First-principles data

compound, space group, case, theory, remark, result
BiPS4, Cmcm, -, DFT (LDA), doubtful, electron effective mass 0.59 m0
ordered Sn0.5Ge0.5O2, Pmn21, +2.25% shear strain between [001] and [100], DFT-PBE, -, average distance from each atom to its closest neighbor 1.958 angstrom; shortest center-to-vertex distance in the Sn coordination polyhedron 2.038 angstrom; longest Sn bond length in the first coordination shell 2.108 angstrom